{"compound": "amorphous In-Ga-O with In:Ga = 3:1", "system": "O atom (neighbours In at 2.05 Å (which has 5 O), In at 2.11 Å (6 O), In at 2.12 Å (5 O)), defect-free, quenched sample 8, 1 eV broadening, energy scale calibrated to ZnO's measured peak", "method": "LAK with a full core hole on r2SCAN geometries", "remark": "such values missed their lab check; a learned potential made the glass", "O K-edge XAS peak position (5th of 5 peaks) [eV]": 546.1}
{"compound": "amorphous In-Ga oxide (In:Ga = 1:5)", "system": "O atom (neighbours Ga at 1.88 Å (which has 5 O), In at 2.01 Å (4 O), In at 2.09 Å (6 O)), defect-free, quenched sample 7, 1 eV broadening, energy scale calibrated to ZnO's measured peak", "method": "LAK with a full core hole on r2SCAN geometries", "remark": "such values missed their lab check; a learned potential made the glass", "O K-edge XAS peak position (5th of 6 peaks) [eV]": 541.8, "O K-edge XAS peak position (6th of 6 peaks) [eV]": 546.4}